When grain-boundary H in fcc Cu, S11 (113)[1-10] symmetric tilt boundary (one solute atom per 0.85 nm²) is calculated with r²SCAN (remark: only its sign was checked against measurements), the ΔW_sep per solute atom (Rice-Wang), solute at the most stable site of either fracture surface, negative for embrittlement is -0.67 eV and the ΔW_sep per unit area with the solute on its preferred fracture surface, at the most stable site is -0.13 J m-2.

We ran RPBE on Ti solute atom in the [001]-tilt Σ5 (210) symmetric grain boundary of bcc Mo (one solute atom per 0.89 nm²) (remark: only its sign in r2SCAN was checked against measurements) and found that its ΔW_sep per solute atom (Rice-Wang), solute at the most stable site of either fracture surface, negative for embrittlement is -0.26 eV.

We ran RPBE on Si at the (11-24)[1-100] symmetric tilt grain boundary of hcp Ru (one solute atom per 0.65 nm²) (remark: only its sign in r2SCAN was checked against measurements) and found that its ΔW_sep per solute atom (Rice-Wang), solute at the most stable site of either fracture surface, negative for embrittlement is -0.70 eV.